{"formula": "LiFeI4", "sg": "P2/m", "case": "spins ferromagnetic", "xc": "rev-vdW-DF2", "net magnetic moment [μB/atom]": 0.68}